DFT results

Crystal  Case  Method  Remark  Shortest bond length Mo-F [Å]  Longest bond length Mo-F [Å]  Bond length Mo-O (to the surface) [Å]  Height above the adsorbate-free surface's top heavy atom [Å]
OH- and NH-covered beta-phase Si3N4(0001) (6.0 and 6.0 per nm², respectively)  Mo atom (bonded to 6 F, and to O of the surface) of intact adsorbed MoF6, surface coverage 0.67 nm⁻²  r²SCAN+rVV10  the surface is metastable, as it has a lower form; a bond of the surface opens  1.83  1.97  1.90  1.7
amorphous HfO2 with 6.7 F per nm²  Mo atom (bonded to 6 F, and to O of the surface) of intact adsorbed MoF6, coverage 0.84 per nm²  r²SCAN+rVV10  one small patch, and a learned potential made the glass; the surface is metastable, as it has a lower form; a bond of the surface opens  1.83  2.10  1.77  -0.8